## Si/Ge0.875Sn0.125 on Ge(001)
HSE06 with spin–orbit coupling results
remark: the electron barrier from the first layer into the second missed its lab check
calculated band gap E$_{g}$ of the second layer: 0.461 eV

## In0.125Al0.625Ga0.25N/In0.1875Al0.8125N on AlN(10−10)
HSE06 with spin–orbit coupling results
remark: the electron barrier from the first layer into the second missed its lab check
calculated band gap E$_{g}$ of the second layer: 4.041 eV

## Al$_{0.0625}$Ga$_{0.9375}$N/In$_{0.125}$Al$_{0.375}$Ga$_{0.5}$N heterojunction grown on GaN(0001)
HSE06 with spin–orbit coupling results
remark: the electron barrier from the first layer into the second missed its lab check
calculated band gap E$_{g}$ of the second layer: 3.436 eV

## GaN/In$_{0.125}$Al$_{0.6875}$Ga$_{0.1875}$N heterojunction grown on GaN(10$\bar{1}$0)
HSE06 with spin–orbit coupling results
remark: the electron barrier from the first layer into the second missed its lab check
calculated band gap E$_{g}$ of the second layer: 3.845 eV